Computed values

| crystal | case | functional | remark | shortest Si–Cu interatomic distance involving the solute [Å] | shortest Si–Al interatomic distance involving the solute [Å] | shortest Si–O interatomic distance involving the solute [Å] | Voronoi volume V_V of solute Si [Å3] |
|---|---|---|---|---|---|---|---|
| Si substituting for Cu at the coincidence interface of Al-terminated θ-CuAl2(001) with O-terminated α-quartz SiO2(0001) | most energetically favourable site, 1 impurity atom per 1.08 nm², cell matching 3:5, misorientation 15°, strain on SiO2 3.5%/-0.4% | r²SCAN | an idealized interface, with no sites tried inside the SiO2; the partner has distorted | 2.32 | 2.48 | 3.16 | 15.2 |